We ran r2SCAN + T-matrix and Boltzmann transport on nitrogen at an interstitial site (N_i) in 4H-silicon carbide [No. 186] (4H polytype, neutral, 1 unpaired electron, 1e20 defects/cm³, averaged over directions) (remark: this method missed its lab check; leaves out scattering by the defect's spin or reorientation) and found that its phonon thermal conductivity at 300 K with mean free paths limited to 20 nm by boundary scattering is 25.7 W/m·K, its phonon thermal conductivity at 300 K with mean free paths limited to 100 nm by boundary scattering is 56.5 W/m·K and its phonon thermal conductivity at 300 K with mean free paths limited to 1000 nm by boundary scattering is 112 W/m·K. We ran r2SCAN + T-matrix and Boltzmann transport on interstitial Fe in BN [F-43m] (charge +2, no free-carrier scattering) (remark: this method missed its lab check on dopants that give free carriers; the defect's scattering is probably a little low; rough, as a distortion around the defect is nearly unstable) and found that its lattice thermal conductivity (LTC) with 1 × 10^17 defects/cm^3 at T = 300 K is 808 W/m·K, its phonon thermal conductivity at 300 K and a defect density of 1 × 10¹⁸ cm⁻³ is 761 W/m·K, its phononic thermal conductivity at 300 K with 1 × 10¹⁹ defects per cubic centimetre is 541 W/m·K and its κph (T = 300 K, N_def = 1 × 10²⁰ cm⁻³) is 205 W/m·K. When beryllium incorporated on the indium sublattice (BeIn) in bixbyite indium(III) oxide (C2-symmetric In site, charge -1, Be relaxed off the site, no free-carrier scattering, 1e20 defects/cm³) is calculated with r2SCAN + T-matrix and Boltzmann transport (remark: this method missed its lab check on dopants that give free carriers), the phonon thermal conductivity at 300 K with the defect's mass mismatch but unchanged force constants is 12.8 W/m·K. We ran PBEsol (partly with r2SCAN force constants) + T-matrix and Boltzmann transport on Ca on In's site in ZnInGaO4 [R3m] (ordered model, charge -1, no free-carrier scattering, 1e20 defects/cm³, averaged over directions) (remark: the same calculation in r2SCAN missed its lab check on dopants that give free carriers; the defect's scattering is probably a little low; the real, disordered material conducts heat much less well) and found that its κL (300 K, defect IFC perturbation only) is 21.8 W/m·K. When Ge on Ga's site in alpha-Ga2O3 [R-3c] (charge +1, no free-carrier scattering, 1e20 defects/cm³, averaged over directions) is calculated with PBEsol (partly with r2SCAN force constants) + T-matrix and Boltzmann transport (remark: the same calculation in r2SCAN missed its lab check on dopants that give free carriers; the defect's scattering is probably a little low), the κL (300 K, defect IFC perturbation only) is 15.0 W/m·K. When nitrogen at an interstitial site (N_i) in cubic boron arsenide (charge -1, no free-carrier scattering, 1e20 defects/cm³) is calculated with PBEsol (partly with r2SCAN force constants) + T-matrix and Boltzmann transport (remark: the same calculation in r2SCAN missed its lab check on dopants that give free carriers; from a small supercell, whose images affect the defect strongly; rough, as an atom is too loosely held to be harmonic; rough, as it relaxed to another structure than r2SCAN's; that move may be an artifact of one k-point; rough, as its distortion may be an artifact of one k-point), the lattice thermal conductivity κL at 300 K with the defect modeled as a massless force-constant perturbation is 204 W/m·K. We ran HSE06 (partly with r2SCAN force constants) + T-matrix and Boltzmann transport on boron incorporated on the nitrogen sublattice (BN) in wurtzite aluminum nitride (charge +4, B relaxed off the site, like an interstitial beside a vacancy, no free-carrier scattering, 1e20 defects/cm³) (remark: the same calculation in r2SCAN missed its lab check on dopants that give free carriers; the defect's scattering is probably a little low) and found that its κL (⊥ c, 300 K) is 125 W/m·K and its c-axis lattice thermal conductivity κL at 300 K is 111 W/m·K. We ran PBEsol (partly with r2SCAN force constants) + T-matrix and Boltzmann transport on silicon incorporated on the gallium sublattice (SiGa) in zinc-blende gallium antimonide [No. 216] (charge +1, no free-carrier scattering) (remark: the same calculation in r2SCAN missed its lab check on dopants that give free carriers; the defect's scattering is probably a little low; the host's gap nearly or wholly closes in this functional) and found that its lattice thermal conductivity (LTC) with 1 × 10^17 defects/cm^3 at T = 300 K is 29.9 W/m·K, its phonon thermal conductivity at 300 K and a defect density of 1 × 10¹⁸ cm⁻³ is 29.9 W/m·K, its phononic thermal conductivity at 300 K with 1 × 10¹⁹ defects per cubic centimetre is 29.3 W/m·K, its κph (T = 300 K, N_def = 1 × 10²⁰ cm⁻³) is 25.2 W/m·K and its κph (T = 300 K, n_def = 1 × 10²¹ cm⁻³) is 15.3 W/m·K. We ran r2SCAN + T-matrix and Boltzmann transport on F on O's site in alpha-Al2O3 [R-3c] (charge +1, no free-carrier scattering, 1e20 defects/cm³, averaged over directions) (remark: this method missed its lab check on dopants that give free carriers; the defect's scattering is probably a little low) and found that its κL (300 K, defect IFC perturbation only) is 37.0 W/m·K. We ran PBEsol (partly with r2SCAN force constants) + T-matrix and Boltzmann transport on carbon incorporated on the gallium sublattice (CGa) in zinc-blende gallium(III) arsenide (charge +1, no free-carrier scattering, 1e20 defects/cm³) (remark: the same calculation in r2SCAN missed its lab check on dopants that give free carriers; the defect's scattering is probably a little low) and found that its κL (300 K, defect IFC perturbation only) is 27.3 W/m·K. When chlorine incorporated on the phosphorus sublattice (ClP) in zinc-blende indium(III) phosphide (charge +2, no free-carrier scattering, 1e20 defects/cm³) is calculated with HSE06 (partly with r2SCAN force constants) + T-matrix and Boltzmann transport (remark: the same calculation in r2SCAN missed its lab check on dopants that give free carriers; the defect's scattering is probably a little low), the κL (300 K, defect IFC perturbation only) is 20.5 W/m·K. We ran r2SCAN + T-matrix and Boltzmann transport on a substitutional iodine impurity (IC) in cubic diamond (carbon) (charge +1, no free-carrier scattering, 1e20 defects/cm³) (remark: this method missed its lab check on dopants that give free carriers) and found that its phonon thermal conductivity at 300 K with mean free paths limited to 20 nm by boundary scattering is 56.6 W/m·K, its phonon thermal conductivity at 300 K with mean free paths limited to 100 nm by boundary scattering is 132 W/m·K and its phonon thermal conductivity at 300 K with mean free paths limited to 1000 nm by boundary scattering is 210 W/m·K. When Re on Si's site in diamond cubic Si [Fd-3m] (charge -1, no free-carrier scattering, 1e20 defects/cm³) is calculated with PBEsol (partly with r2SCAN force constants) + T-matrix and Boltzmann transport (remark: the same calculation in r2SCAN missed its lab check on dopants that give free carriers; from a small supercell, whose images affect the defect strongly), the phonon thermal conductivity at 300 K with mean free paths limited to 20 nm by boundary scattering is 11.4 W/m·K, the phonon thermal conductivity at 300 K with mean free paths limited to 100 nm by boundary scattering is 20.3 W/m·K and the phonon thermal conductivity at 300 K with mean free paths limited to 1000 nm by boundary scattering is 28.7 W/m·K. We ran PBEsol (partly with r2SCAN force constants) + T-matrix and Boltzmann transport on Ge on Ga's site in wurtzite GaN [P63mc] (charge +1, no free-carrier scattering, 1e20 defects/cm³, averaged over directions) (remark: the same calculation in r2SCAN missed its lab check on dopants that give free carriers; the defect's scattering is probably a little low) and found that its κL (300 K, defect IFC perturbation only) is 198 W/m·K. When germanium-I is calculated with PBEsol (partly with r2SCAN force constants) + Boltzmann transport (3- and 4-phonon and isotope scattering) (remark: the host's gap nearly or wholly closes in this functional; only informally compared with measurements), the phonon thermal conductivity at 300 K with mean free paths limited to 20 nm by boundary scattering is 7.28 W/m·K, the phonon thermal conductivity at 300 K with mean free paths limited to 100 nm by boundary scattering is 16.0 W/m·K and the phonon thermal conductivity at 300 K with mean free paths limited to 1000 nm by boundary scattering is 30.2 W/m·K. When zinc at an interstitial site (Zn_i) in β-silicon nitride [No. 176] (charge +2, no free-carrier scattering, 1e20 defects/cm³, averaged over directions) is calculated with r2SCAN + T-matrix and Boltzmann transport (remark: this method missed its lab check on dopants that give free carriers; the defect's scattering is probably a little low; this method makes the pure crystal's conductivity far too high; rough, as an atom is too loosely held to be harmonic), the lattice thermal conductivity κL at 300 K with the defect modeled as a massless force-constant perturbation is 150 W/m·K. When Fe on Al's site in zinc-blende AlAs [F-43m] (charge -1, 4 unpaired electrons, no free-carrier scattering, 1e20 defects/cm³) is calculated with r2SCAN + T-matrix and Boltzmann transport (remark: this method missed its lab check on dopants that give free carriers; the defect's scattering is probably a little low; leaves out scattering by the defect's spin or reorientation), the κL (300 K, defect IFC perturbation only) is 57.3 W/m·K. We ran PBEsol (partly with r2SCAN force constants) + T-matrix and Boltzmann transport on gold incorporated on the zinc sublattice (AuZn) in B4 zinc(II) oxide (charge -1, Au relaxed off the site, no free-carrier scattering, 1e20 defects/cm³, averaged over directions) (remark: the same calculation in r2SCAN missed its lab check on dopants that give free carriers) and found that its phonon thermal conductivity at 300 K with the defect's mass mismatch but unchanged force constants is 29.5 W/m·K. When germanium incorporated on the beryllium sublattice (GeBe) in wurtzite beryllia [No. 186] (charge +2, no free-carrier scattering, 1e20 defects/cm³) is calculated with PBEsol (partly with r2SCAN force constants) + T-matrix and Boltzmann transport (remark: the same calculation in r2SCAN missed its lab check on dopants that give free carriers; the defect's scattering is probably a little low), the κL (⊥ c, 300 K) is 157 W/m·K and the c-axis lattice thermal conductivity κL at 300 K is 159 W/m·K. When lead incorporated on the magnesium sublattice (PbMg) in rock-salt magnesia (neutral) is calculated with PBEsol (partly with r2SCAN force constants) + T-matrix and Boltzmann transport (remark: the same calculation in r2SCAN missed its lab check), the lattice thermal conductivity (LTC) with 1 × 10^17 defects/cm^3 at T = 300 K is 54.1 W/m·K, the phonon thermal conductivity at 300 K and a defect density of 1 × 10¹⁸ cm⁻³ is 53.5 W/m·K, the phononic thermal conductivity at 300 K with 1 × 10¹⁹ defects per cubic centimetre is 49.5 W/m·K, the κph (T = 300 K, N_def = 1 × 10²⁰ cm⁻³) is 34.0 W/m·K and the κph (T = 300 K, n_def = 1 × 10²¹ cm⁻³) is 11.7 W/m·K. We ran r2SCAN + T-matrix and Boltzmann transport on lead incorporated on the silicon sublattice (PbSi) in zinc-blende GeSi [No. 216] (ordered model, neutral) (remark: this method missed its lab check; the real, disordered material conducts heat much less well) and found that its lattice thermal conductivity (LTC) with 1 × 10^17 defects/cm^3 at T = 300 K is 124 W/m·K, its phonon thermal conductivity at 300 K and a defect density of 1 × 10¹⁸ cm⁻³ is 110 W/m·K, its phononic thermal conductivity at 300 K with 1 × 10¹⁹ defects per cubic centimetre is 81.7 W/m·K, its κph (T = 300 K, N_def = 1 × 10²⁰ cm⁻³) is 39.0 W/m·K and its κph (T = 300 K, n_def = 1 × 10²¹ cm⁻³) is 12.5 W/m·K. When hydrogen at an interstitial site (H_i) in hexagonal indium(III) nitride (charge +1, no free-carrier scattering, 1e20 defects/cm³, averaged over directions) is calculated with r2SCAN + T-matrix and Boltzmann transport (remark: this method missed its lab check on dopants that give free carriers; the defect's scattering is probably a little low; rough, as an atom is too loosely held to be harmonic), the lattice thermal conductivity κL at 300 K with the defect modeled as a massless force-constant perturbation is 64.0 W/m·K.